Computed values

formula  space group  method  result
Na3Te2I  P6_3/mmc  r2SCAN+rVV10  net magnetic moment 0.00 μB/atom
La2Cu3Ga5  P4mm  r²SCAN  theoretical band gap 0.00 eV